Computed values

According to PET-OMat-S (machine-learned potential), a Cu_{Fe} center in FeCo5 (No. 189) (on 1 of 6 sublattice sites) has a substitution energy of 0.31 eV.
According to HSE06, a Pt_{i}⁰ center in PtAu4 (No. 87) (30-atom supercell) has a DOS within ~0.4 eV of EF of 0.288 states/eV per atom.